Simulation summary

BLYP run on tetragonal Ca1 Ga6 Ni1 (P4/mmm, No. 123) (remark: doubtful: it includes the strain energy of another functional's geometry) finished: E_form = -0.24 eV per atom
PBEsol run on orthorhombic Al1 Mn3 Zn2 (Cmmm, No. 65) finished: E_form = -0.02 eV per atom